Computed values

rutile TiO2 (P42/mnm), electrons by r2SCAN + spin-orbit coupling => Seebeck coefficient α for a doping density of 1e+18/cm³ at 900 K -864 uV/K, Seebeck coefficient α for a doping density of 1e+19/cm³ at 900 K -666 uV/K, Seebeck coefficient α for a doping density of 1e+20/cm³ at 900 K -468 uV/K, Seebeck coefficient α for a doping density of 1e+21/cm³ at 900 K -272 uV/K
minrecordite (CaZn(CO3)2), p-type conduction by r2SCAN + spin-orbit coupling => Seebeck coefficient α for a doping density of 1e+18/cm³ at 900 K 855 uV/K, Seebeck coefficient α for a doping density of 1e+19/cm³ at 900 K 657 uV/K, Seebeck coefficient α for a doping density of 1e+20/cm³ at 900 K 459 uV/K, Seebeck coefficient α for a doping density of 1e+21/cm³ at 900 K 262 uV/K
gamma-dicalcium silicate (Pnma, orthorhombic), electron transport by HSE06 + spin-orbit coupling => Seebeck coefficient α for a doping density of 1e+18/cm³ at 900 K -562 uV/K, Seebeck coefficient α for a doping density of 1e+19/cm³ at 900 K -365 uV/K, Seebeck coefficient α for a doping density of 1e+20/cm³ at 900 K -180 uV/K
InNb3O9 (P21), electrons by r2SCAN + spin-orbit coupling => Seebeck coefficient α for a doping density of 1e+18/cm³ at 900 K -688 uV/K, Seebeck coefficient α for a doping density of 1e+19/cm³ at 900 K -490 uV/K, Seebeck coefficient α for a doping density of 1e+20/cm³ at 900 K -296 uV/K, Seebeck coefficient α for a doping density of 1e+21/cm³ at 900 K -126 uV/K
monoclinic BaAgAuSiTe4 (C2, monoclinic), p-type conduction by r2SCAN + spin-orbit coupling (remark: The undoped crystal's own electrons and holes change the coefficient by 10 μV/K or more up to 10¹⁸ per cm³ at 300 K, up to 10¹⁹ at 600 K and up to 10¹⁹ at 900 K, and the second set's often at heavier doping and lower temperature too. Those values hang on the gap, and on giving electrons and holes the same relaxation time. r2SCAN usually makes a gap too narrow. HSE06 gives these bands a gap of 0.44 eV) => Seebeck coefficient α for a doping density of 1e+18/cm³ at 900 K 30 uV/K, Seebeck coefficient α for a doping density of 1e+19/cm³ at 900 K 106 uV/K, Seebeck coefficient α for a doping density of 1e+20/cm³ at 900 K 161 uV/K
tetragonal Cu3PSe4 (copper selenophosphate) (I-42m, tetragonal), p-type conduction by r2SCAN + spin-orbit coupling (remark: The undoped crystal's own electrons and holes change the coefficient by 10 μV/K or more up to 10¹⁸ per cm³ at 300 K, up to 10¹⁹ at 600 K and up to 10²⁰ at 900 K, and the second set's often at heavier doping and lower temperature too. Those values, of which some even have their sign reversed, hang on the gap, and on giving electrons and holes the same relaxation time. r2SCAN usually makes a gap too narrow. HSE06 gives these bands a gap of 0.89 eV) => Seebeck coefficient α for a doping density of 1e+18/cm³ at 900 K 2 uV/K, Seebeck coefficient α for a doping density of 1e+19/cm³ at 900 K 41 uV/K, Seebeck coefficient α for a doping density of 1e+20/cm³ at 900 K 251 uV/K, Seebeck coefficient α for a doping density of 1e+21/cm³ at 900 K 168 uV/K
Sr4Al6CrO16 (I-4m2), holes by r2SCAN + spin-orbit coupling => Seebeck coefficient α for a doping density of 1e+18/cm³ at 900 K 709 uV/K, Seebeck coefficient α for a doping density of 1e+19/cm³ at 900 K 511 uV/K, Seebeck coefficient α for a doping density of 1e+20/cm³ at 900 K 314 uV/K, Seebeck coefficient α for a doping density of 1e+21/cm³ at 900 K 125 uV/K
tetragonal CaGaAlSe4 (P4/nbm, tetragonal), electron transport by HSE06 + spin-orbit coupling => Seebeck coefficient α for a doping density of 1e+18/cm³ at 900 K -654 uV/K, Seebeck coefficient α for a doping density of 1e+19/cm³ at 900 K -457 uV/K, Seebeck coefficient α for a doping density of 1e+20/cm³ at 900 K -269 uV/K, Seebeck coefficient α for a doping density of 1e+21/cm³ at 900 K -117 uV/K
YSiF7 (P21), holes by HSE06 + spin-orbit coupling (remark: The holes are so heavy that they may hop rather than move in bands, which the calculation assumes) => Seebeck coefficient α for a doping density of 1e+18/cm³ at 900 K 963 uV/K, Seebeck coefficient α for a doping density of 1e+19/cm³ at 900 K 765 uV/K, Seebeck coefficient α for a doping density of 1e+20/cm³ at 900 K 567 uV/K, Seebeck coefficient α for a doping density of 1e+21/cm³ at 900 K 370 uV/K
rhombohedral SrTi(BO3)2 (R-3, rhombohedral), p-type conduction by r2SCAN + spin-orbit coupling => Seebeck coefficient α for a doping density of 1e+18/cm³ at 900 K 850 uV/K, Seebeck coefficient α for a doping density of 1e+19/cm³ at 900 K 652 uV/K, Seebeck coefficient α for a doping density of 1e+20/cm³ at 900 K 454 uV/K, Seebeck coefficient α for a doping density of 1e+21/cm³ at 900 K 256 uV/K
monoclinic Ga2TiO5 (P21, monoclinic), electron transport by HSE06 + spin-orbit coupling => Seebeck coefficient α for a doping density of 1e+18/cm³ at 900 K -739 uV/K, Seebeck coefficient α for a doping density of 1e+19/cm³ at 900 K -541 uV/K, Seebeck coefficient α for a doping density of 1e+20/cm³ at 900 K -343 uV/K, Seebeck coefficient α for a doping density of 1e+21/cm³ at 900 K -154 uV/K
orthorhombic SiSe (silicon monoselenide) (Cmc21, orthorhombic), electron transport by HSE06 + spin-orbit coupling => Seebeck coefficient α for a doping density of 1e+18/cm³ at 900 K -572 uV/K, Seebeck coefficient α for a doping density of 1e+19/cm³ at 900 K -401 uV/K, Seebeck coefficient α for a doping density of 1e+20/cm³ at 900 K -212 uV/K, Seebeck coefficient α for a doping density of 1e+21/cm³ at 900 K -78 uV/K
RuAsP (Pmn21), holes by HSE06 + spin-orbit coupling => Seebeck coefficient α for a doping density of 1e+18/cm³ at 900 K 624 uV/K, Seebeck coefficient α for a doping density of 1e+19/cm³ at 900 K 498 uV/K, Seebeck coefficient α for a doping density of 1e+20/cm³ at 900 K 310 uV/K, Seebeck coefficient α for a doping density of 1e+21/cm³ at 900 K 160 uV/K
Li2Si (R-3m), electrons by HSE06 + spin-orbit coupling => Seebeck coefficient α for a doping density of 1e+18/cm³ at 900 K -7 uV/K, Seebeck coefficient α for a doping density of 1e+19/cm³ at 900 K -7 uV/K, Seebeck coefficient α for a doping density of 1e+20/cm³ at 900 K -7 uV/K, Seebeck coefficient α for a doping density of 1e+21/cm³ at 900 K -6 uV/K
rhombohedral Zn2In2S5 (R3m, rhombohedral), p-type conduction by r2SCAN + spin-orbit coupling (remark: The undoped crystal's own electrons and holes change the coefficient by 10 μV/K or more up to 10¹⁹ per cm³ at 600 K and up to 10¹⁹ at 900 K, and the second set's often at heavier doping and lower temperature too. Those values, of which some even have their sign reversed, hang on the gap, and on giving electrons and holes the same relaxation time. r2SCAN usually makes a gap too narrow. HSE06 gives these bands a gap of 0.85 eV) => Seebeck coefficient α for a doping density of 1e+18/cm³ at 900 K -96 uV/K, Seebeck coefficient α for a doping density of 1e+19/cm³ at 900 K 133 uV/K, Seebeck coefficient α for a doping density of 1e+20/cm³ at 900 K 243 uV/K, Seebeck coefficient α for a doping density of 1e+21/cm³ at 900 K 62 uV/K
tetragonal AgAlSe2 (silver aluminium selenide) (P-4m2, tetragonal), electron transport by r2SCAN + spin-orbit coupling => Seebeck coefficient α for a doping density of 1e+18/cm³ at 900 K -412 uV/K, Seebeck coefficient α for a doping density of 1e+19/cm³ at 900 K -223 uV/K, Seebeck coefficient α for a doping density of 1e+20/cm³ at 900 K -81 uV/K